compound	system	theory	length of the Br–H bond that is cleaved in the reaction [Å]	MBO of the Br–H bond that breaks in the reaction	separation of the rhodium and bromine atoms between which the reaction forms a bond [Å]	Mayer bond index of the Rh-Br bond that the reaction creates	separation of the rhodium and hydrogen atoms between which the reaction forms a bond [Å]	Mayer bond index of the Rh-H bond that the reaction creates
reactant complex of the gas-phase oxidative addition Rh(EtCp)(CO) + HBr → RhH(EtCp)Br(CO)	spin multiplicity 1	ωB97X-D3(BJ)	1.43	0.94	2.49	0.48	3.17	0.00